Calculations on Ta5Co [C2/m, No. 12] with r²SCAN (remark: the magnetic order is undecided) yield a magnetization M of 0.0 μB per atom. With r²SCAN, we obtain for Fe2CoGa [F-43m, No. 216] a magnetization M of 1.6 μB per atom. Measurements on Fe2CoGa (L2_1, Fm-3m) find a saturation moment per atom of 1.27 μB.